Sb2TeSe2 [Pnma], (130) facet by r2SCAN+rVV10 -> surface energy 0.23 J/m2
ZnBe2N2 [Cmc21], (110) facet by DFT (r2SCAN) -> surface energy 0.94 J/m2
Li2ZnTe2 [Fdd2], (012) facet by r2SCAN+rVV10 (remark: perhaps lowered by a distortion) -> surface energy 0.44 J/m2
MgBe13Te14 [P3], (41-50) facet by DFT (r2SCAN) -> surface energy 0.37 J/m2
Ni4Be5Si2 [P-3m1], (01-14) facet, no spin by DFT (PBEsol) -> surface energy 2.22 J/m2
Lu2MoO6 [C2/c], (221) surface by r2SCAN+U -> surface energy 0.95 J/m2
NiSiO3 [C2/c], (100) facet by r2SCAN+U -> surface energy 1.30 J/m2
MgCrIrS4 [Imma], (110) facet by DFT (r2SCAN) (remark: may be polar) -> surface energy 1.00 J/m2
Li5AgIn4Al2Te12 [C2], (10-1) facet by DFT (r2SCAN) -> surface energy 0.34 J/m2
NiCu2Al6 [I4/mmm], (116) facet, no spin by DFT (r2SCAN) -> surface energy 1.52 J/m2
MgFe2PdO6 [Pna21], (001) facet by r2SCAN+U (remark: may be polar) -> surface energy 1.05 J/m2
La4Ir6O19 [I23], (110) facet by DFT (r2SCAN) -> surface energy 1.35 J/m2
CaSe2 [Pa-3], (210) facet by DFT (r2SCAN) -> surface energy 0.51 J/m2
AlGeP [P3m1], (01-12) facet by DFT (r2SCAN) (remark: may be polar) -> surface energy 1.17 J/m2
AgInSnSe4 [I-4], (103) surface by r2SCAN+rVV10 -> surface energy 0.57 J/m2
gamma′-Fe4N [Pm-3m], (210) facet by DFT (r2SCAN) -> surface energy 2.03 J/m2
KSr3Ta4O12 [P-6m2], (10-10) surface by DFT (r2SCAN) -> surface energy 0.96 J/m2
Ti4TaB4N3 [P-3m1], (01-14) surface by DFT (PBEsol) -> surface energy 1.97 J/m2
Si6O9N2 [R-3c], (01-18) surface by r2SCAN+rVV10 -> surface energy 1.69 J/m2
CsCl-type LaMg, (211) facet by DFT (r2SCAN) (remark: perhaps lowered by a distortion) -> surface energy 0.91 J/m2
monoclinic AlNbO4 [C2/m], (110) surface by DFT (r2SCAN) -> surface energy 0.98 J/m2
PbBi6O12 [P-1], (1-11) surface by DFT (r2SCAN) (remark: perhaps lowered by a distortion) -> surface energy 0.39 J/m2
CoO2 [P42/mnm], (100) surface by DFT (r2SCAN) -> surface energy 1.56 J/m2
Mn3Co4Ge [I4/mmm], (114) surface by DFT (r2SCAN) -> surface energy 2.23 J/m2